First-principles data

crystal, case, functional, remark, length of the shortest tin–nitrogen bond [Å], d_max(Sn–N) [Å], adsorbate–substrate bond distance d(Sn–O) [Å], perpendicular height above the outermost heavy atom of the adsorbate-free substrate [Å]
"Ge(100)(2×1) with 0.5 ML OH and 0.5 ML H paired on each dimer, with OH confined to one side of the row", "Sn atom (in C6H18N3Sn; bonded to 3 N, and to O of the surface) of the adsorbed product of the step O-H* + Sn(NMe2)4 → O-Sn(NMe2)3* + HNMe2, adsorbed at a surface density of 0.78 × 10¹⁴ per cm²", r2SCAN+rVV10, the product may have lower forms, 2.00, 2.07, 1.96, 1.7